DFT results

When the reaction PH2(tBu) → PH(tBu)* + H* (PH2(tBu) = (tert-butyl)phosphine) on pristine Si(100) with tilted dimers in a p(2×2) arrangement (at a gas pressure of 10 Pa, in a 1.18 nm² simulation cell) is calculated with transition-state theory on r2SCAN+rVV10 (remark: this method missed its lab check on sticking probabilities; a by-product's leaving isn't counted; a lower path may exist; the product can fall back, so it assumes a further step that takes 1 s), the log10 of the net rate per site in s⁻¹ at 150 °C, ignoring competing reactions is 4.4, the log10 of the net rate per site in s⁻¹ at 250 °C, ignoring competing reactions is 4.4, the log10 of the net rate per site in s⁻¹ at 350 °C, ignoring competing reactions is 4.2 and the log10 of the net rate per site in s⁻¹ at 450 °C, ignoring competing reactions is 2.8.